{"formula": "cubic Cr₂FeAl", "sg": "F4̄3m, cubic", "xc": "DFT (PBEsol)", "remark": "doubtful", "elastic Debye temperature [K]": 588.0}
{"formula": "HgAlGaSe2", "sg": "C2/m", "xc": "PBE0+SOC", "remark": "doubtful: it relaxed to a cell whose proportions differ from the given one's by over 8%", "energy of mixing from HgGa2Se2 and HgAl2Se2 in the C2/m structure [meV/atom]": -13.02}
{"formula": "monoclinic Cd₃Zn₄O₇", "sg": "Cm, monoclinic", "case": "iron atom occupying a zinc lattice site (site 1 of 4), substituted fraction x = 1/12", "xc": "LDA+U", "remark": "doubtful: the moment doesn't fit the electron count, so bands are partly filled on this k-mesh", "net spin moment of the cell [μB]": 4.64, "largest spin moment on one atom [μB]": 4.050}
{"formula": "orthorhombic Zr₃SiO", "sg": "Cmcm, orthorhombic", "case": "lead atom occupying a zirconium lattice site (site 2 of 2), 8.33% Pb-doped", "xc": "HSE06 hybrid DFT", "density of states within about 0.4 eV of the Fermi level [states/eV per atom]": 0.388}
{"formula": "monoclinic NaBaBO₃", "sg": "C2/m, monoclinic", "case": "neutral barium vacancy, 48-atom supercell, elemental reference states", "xc": "PET-OMat-S (machine-learned potential)", "formation energy [eV]": 7.43}
{"formula": "tetragonal CoNi₂Sb", "sg": "P4/mmm, tetragonal", "case": "neutral carbon in an interstitial position, calculated in a cell of 32 atoms", "xc": "r2SCAN+rVV10", "density of states within about 0.4 eV of the Fermi level [states/eV per atom]": 0.742}
{"formula": "cubic IrIn₂", "sg": "Fm3̄m, cubic", "xc": "r2SCAN-L", "density of states within about 0.4 eV of the Fermi level [states/eV per atom]": 0.454}
{"formula": "(010)-oriented monoclinic Ca₅MnP₄ surface", "sg": "Cm, monoclinic", "case": "4.0 Å slab", "xc": "HSE06 hybrid DFT", "remark": "not the ground state", "largest spin moment on one atom [μB]": 4.294}